compound	symmetry	case	theory	remark	result	observed
PtTiSe3Te	Pm, #6	two-dimensional (2D) nanosheet, 1L	r2SCAN+D3(BJ)	doubtful	E_vac − E_CBM 4.88 eV	-
Al2Ge2O7(001) slab	C2/c, #15	4.6 Å slab	r2SCAN+rVV10	-	E_vac − E_CBM 3.03 eV	-
BeZnS2	P3m1	As substituting for S (next to 3 Be and 1 Zn), under -3% of biaxial strain in the (0001) plane, 1 in 18	DFT (PBE)	-	substitutional energy 2.87 eV	-
BiSbI6	R3, #146	-	PET-OMat-S+D3(BJ) (machine-learned potential)	-	Voigt–Reuss–Hill shear modulus 7.11 GPa; polycrystalline Young's modulus (Hill) 17.63 GPa; stiffness matrix element C11 25.51 GPa; stiffness matrix element C12 6.25 GPa; stiffness matrix element C13 5.38 GPa; stiffness matrix element C33 17.84 GPa	-
MoAl12	Im-3	(001) surface, 3.8 Å film	DFT (PBE)	-	E_surf 1.20 J m-2	-
HfTiW4	F-43m	-	DFT (PBE)	-	density of states within about 0.4 eV of the Fermi energy 0.485 states/eV per atom	-
PtPdGeSi	Pmn21, #31	-	rSCAN	doubtful: it includes the strain energy of another functional's geometry	mixing energy relative to Pd2GeSi and Pt2GeSi in the Pmn21 structure -21.57 meV atom⁻¹	-
MgK2H2F2(001) slab	I4/mmm, #139	6.6 Å slab	DFT (PBEsol)	-	distance between the top and bottom atomic planes of the slab 3.996 Å; min. internuclear distance 1.998 Å	-
Sb2S3	R-3m, #166	two-dimensional (2D) nanosheet, 2 monolayers	PBE+D3	-	E_vac − E_CBM 5.12 eV	-
beta-AuSe(010) slab	C2/m, #12	7.5 Å slab	DFT (PBEsol)	-	density of states within about 0.2 eV of the Fermi energy 0.293 states/eV per atom	-
CdI2-type HfS2	-	two-dimensional (2D) nanosheet, 2 monolayers	hybrid DFT (HSE06)	-	computed lowest direct bandgap 2.922 eV	-
zinc-blende CdTe	-	neutral Cd self-interstitial, 32-atom host supercell, Cd-rich regime	PET-OMat-S (machine-learned potential)	-	formation energy E_f 1.45 eV	-
orthorhombic MoGe2(010) slab	-	5.2 Å slab	DFT (PBE)	-	density of states within about 0.2 eV of the Fermi energy 0.522 states/eV per atom	-
ordered InSe0.5S0.5	P3m1, #156	two-dimensional (2D) nanosheet, 1L	PET-MAD-S 1.6+D3(BJ) (machine-learned potential)	-	cleavage energy E_cl 0.30 J m-2	-
ordered ZnS0.8Se0.2	Cm, #8	neutral Zn monovacancy (site 5 of 5), relative to the pure elements, supercell of 30 atoms	DFT (PBEsol)	-	formation energy E_f 3.92 eV	-
rock-salt HfN	Fm-3m	(001) surface, 6.8 Å film	PW91	-	E_vac − E_F 2.36 eV	HfN (Fm-3m): work function 3.7 eV
ordered Ga0.5Al1.5O3	R3, #146	N dopant on an O site (site 1 of 2), 1-in-24 replacement	PBE+D3(BJ)	-	net spin magnetization integrated over the cell 1 μ_B; largest single-site spin moment (m_max) 0.848 μ_B	-
VTiGe4(110) slab	F222, #22	8.5 Å slab	DFT (PBEsol)	-	density of states within about 0.2 eV of the Fermi energy 0.626 states/eV per atom; spin polarization P close to the Fermi level 9.81 %; largest single-site spin moment (m_max) 1.207 μ_B	-
Na2KSbS4(001) slab	I-42m, #121	7.8 Å slab	HSE06@PBE	-	computed energy gap 3.49 eV	-
Ti2HfN3	I4/mmm, #139	Zr dopant on a Hf site, 1-in-5 replacement	MACE-MPA-0 (machine-learned potential)	-	substitutional energy 0.43 eV	-
YLaO3	P21/m, #11	-	DFT (PBE)	-	static relative permittivity 23.0	YLaO3 (Pnma): static permittivity 29 (film, La2O3 and Y2O3 combined 1:1)
beta-K2CO3	-	-	DFT (r2SCAN)	-	cell parameter a 5.593 Å; unit cell dimension b 10.03 Å; lattice parameter c 6.750 Å	-
BeGeAs2	R3m, #160	-	DFT-LDA	-	cell volume per atom 19.4 Å³/atom	-
SnSi2Ge3	P3m1, #156	-	DFT (PBEsol)	-	density of states within about 0.4 eV of the Fermi energy 0.059 states/eV per atom	-